First-principles data

formula; case; method; remark; W–H bond length [angstrom]; length of the shortest tungsten–tungsten bond [angstrom]; d_max(W–W) [angstrom]; length of the W-Si bond to the adsorbed species [angstrom]
clean W(110); "surface W atom (bonded to H and 10 W, and to Si of the adsorbate; 0.1 Å above the adsorbate-free surface's top heavy atom; one of 3 alike) beside reacted SiH4 (split into SiH3 (on W) and H (on W)), adsorbed at a surface density of 0.88 × 10¹⁴ per cm²"; r2SCAN+rVV10; other products may be lower; 1.81; 2.71; 3.23; 2.49